Q: What does PET-OMat-S (machine-learned potential) give for CaFePN in P4/nmm?
A: The volume is 13.6 Å³/atom.

Task: estimate the DFT-PBEsol result for a silver atom occupying a palladium lattice site (site 1 of 4) in Hf₂Pd₉Sn in P4/mmm (site fraction 1/18).
Answer: ΔE_sub 0.99 eV

Task: estimate the PBEsol0 result for Sn substituting for P in MgMn2P2O8F2 in P-1 (1 in 4) (remark: doubtful: the cell isn't fully relaxed).
Answer: computed widest gap in the density of states around EF 3.816 eV, computed energy of the lowest unoccupied state relative to the highest occupied state 3.816 eV, total magnetization of the cell 1 μ_B and largest local magnetic moment (spin contribution) 3.394 μ_B

Task: estimate the hybrid DFT (HSE06) result for a neutral Bi vacancy in Hf6PtBi in Pm-3 (32-atom cell, from the pure elements) (remark: doubtful: it includes the strain energy of another functional's geometry).
Answer: E_form 3.84 eV

Q: What does hybrid DFT (HSE06) give for the ScHfAu₄ (010) surface in C2/m (8.8 Å thick film) (remark: doubtful: it includes the strain energy of another functional's geometry)?
A: The E_surf is 1.91 J m-2.

Q: What does r²SCAN+rVV10 give for C substituting for S (site 1 of 3) in ZrS3 in P21/m (1 in 24)?
A: The computed widest gap in the density of states around EF is 1.004 eV and the computed energy of the lowest unoccupied state relative to the highest occupied state is 1.004 eV.
When undoped ZrS3 (ZrSe3 type, P21/m) is measured, the optical gap is 2.2 eV (optical absorption).

Q: What does DFT (r2SCAN) give for an iron atom occupying a ruthenium lattice site in Ta₃Ru in Pm3̄n (site fraction 1/8)?
A: The cell parameter a is 5.124 Å, the average distance from the dopant site to its 12 nearest neighbors is 2.842 Å and the relative variation of the volume per atom is -0.593 %.

Task: estimate the DFT-PBEsol result for the BaFeCoP₂ (100) surface in I4̄m2 (3.7 Å thick film).
Answer: net magnetic moment μ 0.39 μ_B/atom